DFT results

r²SCAN+rVV10 run on In₂BiSe (Fddd) finished: electronic DOS in a window of about ±0.4 eV centered on the Fermi energy = 0.301 states/eV per atom
PBEsol+DMFT run on TiMnFe4 (F-43m), neutral Ti vacancy, 24-atom cell finished: highest long-lived on-site d-electron moment in the paramagnetic (PM) phase = 3.385 μB, largest equal-time local magnetic moment of any d shell = 3.589 μB
PBEsol run on Rh2Pt (P-3m1), (0001) surface, 13.2 Å film finished: vacuum work function = 5.35 eV
r2SCAN run on Pd2P (Fm-3m), (111) surface, 9.8 Å film finished: vacuum work function = 4.34 eV
HSE06 run on Sr₃Au₄Al₂ (C2/m), (010) surface plane, 9.1 Å thick (remark: doubtful: it includes the strain energy of another functional's geometry) finished: surface energy σ = 0.81 J/m^2
PBEsol run on zinc blende BeSe (F-43m), Ag at the Be position, 1 of 27 replaced finished: substitution energy = 2.74 eV
HSE06 run on MnPd₁₄Au (P4/mmm), Ni-on-Pd substitution (NiPd) (site 3 of 5), substitution level 1/28 (remark: doubtful: the cell isn't fully relaxed) finished: electronic DOS in a window of about ±0.4 eV centered on the Fermi energy = 0.515 states/eV per atom, spin polarization near E_F = -56.61 %, net spin magnetisation per cell = 19.55 μB, maximum site-projected spin moment = 4.488 μB
r2SCAN run on Fe₂Pt₄Ni₃ (C2/m), (110) surface plane, 10.2 Å thick finished: calculated E_g = 0.00 eV
PBEsol run on VIrGa (P6̄2m), (101̄0) surface plane, 6.2 Å thick finished: net magnetization = 0.35 μB per atom
PBEsol run on Fe₃CoPtNi₃ (Pmm2) finished: atomic volume = 11.4 Å3/atom
PET-OMat-S (machine-learned potential) run on Ti3MoIr2 (Cmmm) finished: atomic volume = 15.2 Å3/atom
r2SCAN run on Be2GeSiAs3P (P1) finished: atomic volume = 18.8 Å3/atom
HSE06 run on InAl₂As₂Sb (I4̄m2), (100) surface plane, 4.2 Å thick finished: ionization potential (IP) = 5.51 eV
MACE-MPA-0 (machine-learned potential) run on ScNbO₄ (scandium niobate) (C2/m), (110) surface plane, 11.1 Å thick finished: surface energy σ = 0.66 J/m^2
BEEF-vdW run on MgHf₃N (Cmcm), (110) surface plane, 12.5 Å thick finished: vacuum work function = 3.48 eV
r2SCAN run on CaMgAg₄ (F4̄3m), Li-on-Mg substitution (LiMg), substitution level 1/4 finished: electronic DOS in a window of about ±0.4 eV centered on the Fermi energy = 0.432 states/eV per atom